Hf3Ge3N8 (R3, no. 146) by PET-MAD-S 1.6 (machine-learned potential) => E_form -0.84 eV per atom
K2TaNbO6 (R3m), -1.5% biaxial strain in the (0001) plane by rev-vdW-DF2 (remark: doubtful) => hole effective mass (harmonic mean over directions) 1.509 m_0